We ran r²SCAN on CsKLiBiO<sub>3</sub> in P2<sub>1</sub>/m, #11 and found that its density ρ is 4.86 g/cc, its signed distance to the hull of all other phases (positive above) is 20 meV per atom and its atomization energy per atom is 3.57 eV/atom.
When aluminium hydride in R-3c, #167 is calculated with r²SCAN, the density ρ is 1.49 g/cc, the signed distance to the hull of all other phases (positive above) is -68 meV per atom and the atomization energy per atom is 2.72 eV/atom. As measured, it has a density of 1.42 g/cm³ and a cohesive energy of 2.67 eV per atom.
We ran r2SCAN+rVV10 on Cs<sub>3</sub>In<sub>5</sub>Cl<sub>12</sub> in Im-3m, #229 and found that its density ρ is 3.79 g/cc, its signed distance to the hull of all other phases (positive above) is 89 meV per atom, its atomization energy per atom is 3.14 eV/atom and its N(E<sub>F</sub>) is 0.16 per eV per atom.
We ran r2SCAN+rVV10 on ThMgRh<sub>2</sub> in Fm-3m, #225 and found that its density ρ is 10.11 g/cc, its signed distance to the hull of all other phases (positive above) is 82 meV per atom, its atomization energy per atom is 5.60 eV/atom and its N(E<sub>F</sub>) is 0.49 per eV per atom.